DFT results

compound; system; functional; shortest bond length from Co to the ligand's phosphoryl O [Å]; longest bond length from Co to the ligand's phosphoryl O [Å]; shortest Co–O(water) distance [angstrom]; largest Co–Ow bond distance [angstrom]
aqueous species Co(C2H7O7P2)(H2O)4⁺; "octahedral, quartet, ligand bound by 2 phosphoryl O, protonated at alcohol O and phosphoryl O ×3; ligand, in any protonation state: 1-hydroxyethane-1,1-diphosphonate"; B3LYP-D4/C-PCM with no outer waters; 2.077; 2.133; 2.107; 2.211